{"formula": "Sc2SeTeS", "case": "sheet", "xc": "PET-OMAD-S (machine-learned potential)", "energy of mixing from Sc2SeTe2 and Sc2SeS2 as such sheets [meV/atom]": 41.90}